Relaxed structures from a DFT study of SiCl3OC(CH3)(CHC(CH3)(O)) adsorbed on Sc/Si-terminated ScSi(010) (axes c < a < b)

They can include metastable forms and reference structures, such as a clean host or a free molecule. Learned potentials proposed many of the starting structures, and made any amorphous part.

A slab (C5Cl3H7O2Sc44Si45), relaxed in rev-vdW-DF2 with the first 44 atoms held:
106
Lattice="13.552 0 0 -4.034 11.804 0 0 0 25" pbc="T T F"
Sc 0.741 0.536 6
Sc 8.998 1.61 6
Sc 3.703 2.683 6
Sc 11.96 3.756 6
Sc 6.666 4.829 6
Sc 1.371 5.902 6
Sc 9.628 6.975 6
Sc 4.334 8.048 6
Sc -0.961 9.121 6
Sc 7.296 10.194 6
Sc 2.001 11.267 6
Si 3.388 0 6.562
Si 11.645 1.073 6.562
Si 6.35 2.146 6.562
Si 1.056 3.219 6.562
Si 9.313 4.292 6.562
Si 4.018 5.365 6.562
Si -1.276 6.439 6.562
Si 6.981 7.512 6.562
Si 1.686 8.585 6.562
Si 9.943 9.658 6.562
Si 4.649 10.731 6.562
Si 10.164 0 8.182
Si 4.869 1.073 8.182
Si -0.425 2.146 8.182
Si 7.832 3.219 8.182
Si 2.537 4.292 8.182
Si 10.794 5.365 8.182
Si 5.5 6.439 8.182
Si 0.205 7.512 8.182
Si 8.462 8.585 8.182
Si 3.167 9.658 8.182
Si -2.127 10.731 8.182
Sc 7.517 0.536 8.744
Sc 2.222 1.61 8.744
Sc 10.479 2.683 8.744
Sc 5.184 3.756 8.744
Sc -0.11 4.829 8.744
Sc 8.147 5.902 8.744
Sc 2.852 6.975 8.744
Sc -2.442 8.048 8.744
Sc 5.815 9.121 8.744
Sc 0.52 10.194 8.744
Sc 8.777 11.267 8.744
Sc -0.432 2.142 10.927
Sc 7.808 3.218 10.938
Sc 2.532 4.291 10.937
Sc 10.78 5.374 10.92
Sc 5.509 6.443 10.944
Sc 0.207 7.517 10.943
Sc 3.171 9.662 10.945
Sc -2.12 10.719 10.937
Sc 10.17 -0.001 10.954
Sc 4.87 1.073 10.95
Sc 8.469 8.581 10.95
Si 7.522 0.535 11.505
Si 2.224 1.616 11.492
Si 10.454 2.67 11.453
Si 5.164 3.755 11.507
Si -0.11 4.844 11.487
Si 8.15 5.904 11.502
Si 2.855 6.974 11.477
Si -2.429 8.034 11.544
Si 5.826 9.133 11.506
Si 0.515 10.188 11.517
Si 8.774 11.266 11.506
Si 11.902 3.774 12.967
Si 0.769 0.518 13.059
Si 1.395 5.887 13.099
Si 9.02 1.608 13.164
Si 3.659 2.689 13.174
Si 6.658 4.834 13.171
Si 9.644 6.967 13.185
Si 4.338 8.048 13.17
Si -0.953 9.091 13.186
Si 7.302 10.237 13.181
Si 1.998 11.265 13.177
Sc 6.342 2.148 13.573
Sc 9.303 4.286 13.556
Sc 4.009 5.367 13.576
Sc 6.994 7.526 13.576
Sc 1.692 8.566 13.575
Sc 9.946 9.667 13.62
Sc 4.651 10.733 13.586
Sc -0.663 11.802 13.629
Sc 0.883 3.174 13.713
Sc 11.798 1.22 13.773
Sc -1.23 6.314 13.824
C -0.662 2.376 15.636
H 10.693 1.972 15.713
O -0.798 5.494 15.653
H 11.212 3.655 16.039
O -0.329 0.989 16.11
C 0.323 3.384 16.097
C 0.207 4.774 16.121
H 1.653 6.365 16.145
C 11.489 2.602 16.184
Cl 2.786 0.449 16.328
Cl 9.897 9.906 16.359
H 1.22 2.994 16.59
Si 0.774 0.101 16.842
C 1.276 5.577 16.82
H 2.119 4.959 17.159
H 11.457 2.37 17.264
H 0.827 6.077 17.694
Cl 0.729 0.267 18.887

A slab (C5Cl3H7O2Sc44Si45), relaxed in rev-vdW-DF2 with the first 44 atoms held:
106
Lattice="13.552 0 0 -4.034 11.804 0 0 0 25" pbc="T T F"
Sc 0.741 0.536 6
Sc 8.998 1.61 6
Sc 3.703 2.683 6
Sc 11.96 3.756 6
Sc 6.666 4.829 6
Sc 1.371 5.902 6
Sc 9.628 6.975 6
Sc 4.334 8.048 6
Sc -0.961 9.121 6
Sc 7.296 10.194 6
Sc 2.001 11.267 6
Si 3.388 0 6.562
Si 11.645 1.073 6.562
Si 6.35 2.146 6.562
Si 1.056 3.219 6.562
Si 9.313 4.292 6.562
Si 4.018 5.365 6.562
Si -1.276 6.439 6.562
Si 6.981 7.512 6.562
Si 1.686 8.585 6.562
Si 9.943 9.658 6.562
Si 4.649 10.731 6.562
Si 10.164 0 8.182
Si 4.869 1.073 8.182
Si -0.425 2.146 8.182
Si 7.832 3.219 8.182
Si 2.537 4.292 8.182
Si 10.794 5.365 8.182
Si 5.5 6.439 8.182
Si 0.205 7.512 8.182
Si 8.462 8.585 8.182
Si 3.167 9.658 8.182
Si -2.127 10.731 8.182
Sc 7.517 0.536 8.744
Sc 2.222 1.61 8.744
Sc 10.479 2.683 8.744
Sc 5.184 3.756 8.744
Sc -0.11 4.829 8.744
Sc 8.147 5.902 8.744
Sc 2.852 6.975 8.744
Sc -2.442 8.048 8.744
Sc 5.815 9.121 8.744
Sc 0.52 10.194 8.744
Sc 8.777 11.267 8.744
Sc 10.162 0.004 10.948
Sc -0.43 2.139 10.947
Sc 2.542 4.276 10.919
Sc 0.204 7.515 10.908
Sc 8.466 8.58 10.948
Sc 3.171 9.663 10.942
Sc -2.131 10.737 10.938
Sc 4.863 1.079 10.951
Sc 7.822 3.218 10.951
Sc 10.793 5.372 10.953
Sc 5.516 6.432 10.952
Si 2.886 6.984 11.45
Si 7.507 0.532 11.508
Si 2.214 1.61 11.522
Si 10.48 2.695 11.505
Si 5.173 3.763 11.535
Si -0.134 4.815 11.454
Si 8.156 5.899 11.516
Si -2.438 8.036 11.508
Si 5.814 9.118 11.497
Si 0.529 10.199 11.489
Si 8.78 11.271 11.511
Si 1.391 5.888 12.894
Si 4.327 8.037 13.147
Si -0.968 9.145 13.056
Si 0.738 0.562 13.184
Si 8.993 1.61 13.176
Si 3.692 2.665 13.158
Si 11.965 3.8 13.169
Si 6.644 4.831 13.198
Si 9.676 6.958 13.18
Si 7.294 10.197 13.174
Si 1.993 11.23 13.176
Sc 11.644 1.092 13.576
Sc 6.339 2.122 13.586
Sc 9.307 4.292 13.592
Sc 6.996 7.515 13.582
Sc 1.602 8.466 13.637
Sc 9.943 9.66 13.601
Sc 4.643 10.722 13.575
Sc -0.65 11.772 13.637
Sc 1.05 3.303 13.667
Sc 3.894 5.367 13.794
Sc -1.031 6.542 13.815
O 2.877 5.339 15.565
C 0.475 7.233 15.627
H 2.009 2.817 15.742
H 1.542 9.177 15.816
H 2.543 7.668 15.922
C 1.664 4.98 15.973
C 0.555 5.811 16.02
O -0.91 7.697 16.04
C 1.566 8.12 16.182
Cl 10.064 9.228 16.312
Cl -0.575 10.884 16.367
C 1.55 3.55 16.456
H -0.352 5.378 16.453
H 0.515 3.255 16.683
Si -1.465 9.018 16.795
H 1.549 8.196 17.285
H 2.163 3.405 17.361
Cl -1.298 8.826 18.835

A slab (C5Cl3H7O2Sc44Si45), relaxed in rev-vdW-DF2 with the first 44 atoms held:
106
Lattice="13.552 0 0 -4.034 11.804 0 0 0 25" pbc="T T F"
Sc 0.741 0.536 6
Sc 8.998 1.61 6
Sc 3.703 2.683 6
Sc 11.96 3.756 6
Sc 6.666 4.829 6
Sc 1.371 5.902 6
Sc 9.628 6.975 6
Sc 4.334 8.048 6
Sc -0.961 9.121 6
Sc 7.296 10.194 6
Sc 2.001 11.267 6
Si 3.388 0 6.562
Si 11.645 1.073 6.562
Si 6.35 2.146 6.562
Si 1.056 3.219 6.562
Si 9.313 4.292 6.562
Si 4.018 5.365 6.562
Si -1.276 6.439 6.562
Si 6.981 7.512 6.562
Si 1.686 8.585 6.562
Si 9.943 9.658 6.562
Si 4.649 10.731 6.562
Si 10.164 0 8.182
Si 4.869 1.073 8.182
Si -0.425 2.146 8.182
Si 7.832 3.219 8.182
Si 2.537 4.292 8.182
Si 10.794 5.365 8.182
Si 5.5 6.439 8.182
Si 0.205 7.512 8.182
Si 8.462 8.585 8.182
Si 3.167 9.658 8.182
Si -2.127 10.731 8.182
Sc 7.517 0.536 8.744
Sc 2.222 1.61 8.744
Sc 10.479 2.683 8.744
Sc 5.184 3.756 8.744
Sc -0.11 4.829 8.744
Sc 8.147 5.902 8.744
Sc 2.852 6.975 8.744
Sc -2.442 8.048 8.744
Sc 5.815 9.121 8.744
Sc 0.52 10.194 8.744
Sc 8.777 11.267 8.744
Sc -0.417 2.138 10.922
Sc 10.799 5.37 10.915
Sc 5.502 6.438 10.944
Sc 0.206 7.519 10.944
Sc 8.458 8.586 10.94
Sc 3.162 9.656 10.948
Sc -2.128 10.736 10.941
Sc 6.129 11.796 10.943
Sc 4.865 1.075 10.953
Sc 7.827 3.222 10.952
Sc 2.546 4.289 10.957
Si 7.518 0.541 11.5
Si 2.221 1.623 11.525
Si 10.467 2.663 11.467
Si 5.186 3.754 11.519
Si -0.083 4.835 11.452
Si 8.149 5.896 11.511
Si 2.847 6.968 11.503
Si -2.442 8.046 11.499
Si 5.815 9.125 11.505
Si 0.517 10.196 11.507
Si 8.77 11.273 11.502
Si 11.98 3.764 12.928
Si 0.743 0.529 13.114
Si 9.007 1.604 13.133
Si 9.621 6.984 13.131
Si 3.682 2.689 13.199
Si 6.676 4.832 13.162
Si 1.351 5.887 13.165
Si 4.329 8.049 13.174
Si -0.967 9.096 13.179
Si 7.297 10.222 13.175
Si 2.003 11.274 13.179
Sc 6.359 2.159 13.64
Sc 4.021 5.372 13.588
Sc -1.325 6.374 13.622
Sc 6.978 7.525 13.581
Sc 1.679 8.578 13.579
Sc 9.944 9.656 13.562
Sc 4.651 10.733 13.575
Sc -0.65 11.788 13.579
Sc 11.664 1.156 13.724
Sc 9.432 4.29 13.698
Sc 0.909 3.202 13.831
H 12.84 0.217 15.589
O -0.065 2.963 15.595
C 10.662 4.272 15.666
C 12.355 2.341 15.948
C 11.082 2.897 15.95
O 9.181 4.415 15.897
H -1.059 5.298 15.98
H 11.025 6.388 16.013
H 10.289 2.219 16.279
C 11.433 5.399 16.299
C 12.52 0.911 16.413
Cl 6.886 2.462 16.466
H 11.609 0.509 16.875
Si 8.049 4.116 17.023
H -0.201 0.852 17.133
Cl 6.799 5.733 17.165
H 11.47 5.363 17.406
Cl 8.865 3.687 18.845

A slab (C5Cl3H7O2Sc44Si45), relaxed in rev-vdW-DF2 with the first 44 atoms held:
106
Lattice="13.552 0 0 -4.034 11.804 0 0 0 25" pbc="T T F"
Sc 0.741 0.536 6
Sc 8.998 1.61 6
Sc 3.703 2.683 6
Sc 11.96 3.756 6
Sc 6.666 4.829 6
Sc 1.371 5.902 6
Sc 9.628 6.975 6
Sc 4.334 8.048 6
Sc -0.961 9.121 6
Sc 7.296 10.194 6
Sc 2.001 11.267 6
Si 3.388 0 6.562
Si 11.645 1.073 6.562
Si 6.35 2.146 6.562
Si 1.056 3.219 6.562
Si 9.313 4.292 6.562
Si 4.018 5.365 6.562
Si -1.276 6.439 6.562
Si 6.981 7.512 6.562
Si 1.686 8.585 6.562
Si 9.943 9.658 6.562
Si 4.649 10.731 6.562
Si 10.164 0 8.182
Si 4.869 1.073 8.182
Si -0.425 2.146 8.182
Si 7.832 3.219 8.182
Si 2.537 4.292 8.182
Si 10.794 5.365 8.182
Si 5.5 6.439 8.182
Si 0.205 7.512 8.182
Si 8.462 8.585 8.182
Si 3.167 9.658 8.182
Si -2.127 10.731 8.182
Sc 7.517 0.536 8.744
Sc 2.222 1.61 8.744
Sc 10.479 2.683 8.744
Sc 5.184 3.756 8.744
Sc -0.11 4.829 8.744
Sc 8.147 5.902 8.744
Sc 2.852 6.975 8.744
Sc -2.442 8.048 8.744
Sc 5.815 9.121 8.744
Sc 0.52 10.194 8.744
Sc 8.777 11.267 8.744
Sc 4.862 1.084 10.937
Sc -0.429 2.141 10.945
Sc 2.534 4.286 10.943
Sc 10.785 5.361 10.944
Sc 5.513 6.429 10.919
Sc 0.21 7.513 10.937
Sc 8.485 8.585 10.938
Sc 3.174 9.661 10.927
Sc 10.157 0 10.955
Sc 7.824 3.222 10.95
Sc -2.128 10.73 10.951
Si 7.519 0.537 11.506
Si 2.227 1.615 11.517
Si 10.467 2.67 11.506
Si 5.171 3.769 11.544
Si -0.113 4.829 11.476
Si 8.143 5.899 11.502
Si 2.851 6.959 11.487
Si -2.423 8.048 11.507
Si 5.839 9.133 11.453
Si 0.517 10.188 11.492
Si 8.771 11.268 11.506
Si 4.392 8.028 12.967
Si 1.347 5.916 13.098
Si 1.973 11.285 13.059
Si 0.743 0.539 13.177
Si 8.992 1.566 13.182
Si 3.695 2.712 13.186
Si 11.956 3.755 13.17
Si 6.649 4.836 13.185
Si 9.635 6.97 13.171
Si -0.918 9.114 13.174
Si 7.273 10.195 13.164
Sc 3.405 0.002 13.629
Sc 11.643 1.071 13.586
Sc 6.348 2.136 13.62
Sc 1.049 3.238 13.575
Sc 9.3 4.277 13.576
Sc -1.267 6.437 13.576
Sc 6.99 7.517 13.556
Sc 9.951 9.655 13.573
Sc 1.859 8.628 13.712
Sc 3.972 5.488 13.823
Sc 4.495 10.582 13.775
C 3.403 9.424 15.635
O 3.538 6.306 15.654
H 5.599 9.827 15.715
H 5.081 8.144 16.038
H 1.082 5.439 16.14
C 2.532 7.026 16.12
C 2.417 8.416 16.095
O 3.071 10.812 16.108
C 4.803 9.197 16.184
Cl -0.044 11.351 16.328
Cl 6.396 1.893 16.36
H 1.518 8.806 16.585
C 1.462 6.222 16.818
Si 1.968 11.699 16.843
H 0.622 6.842 17.162
H 4.834 9.427 17.264
H 1.911 5.718 17.689
Cl 2.014 11.531 18.888
